DFT results

lone Zr ad-atom on Os(0001) / r2SCAN+rVV10 / shortest distance to an Os atom at the transition state of the lowest-barrier hop 2.50 Å / height above the topmost atom of the clean surface at the saddle point of the lowest-barrier hop 2.04 Å / Bader charge at the saddle point for the most favorable hop 1.32 e / size of the adatom's Hirshfeld spin moment at the activated state of the easiest hop 0.00 μ_B